First-principles data

PET-OMat-S (machine-learned potential) run on tetragonal Ge1 Ir1 Si1 Ti1 (P4mm, no. 99) finished: elastic constant C11 = 237.0 GPa, elastic constant C12 = 108.9 GPa, elastic constant C13 = 111.7 GPa, elastic constant C33 = 174.7 GPa, elastic constant C44 = -35.41 GPa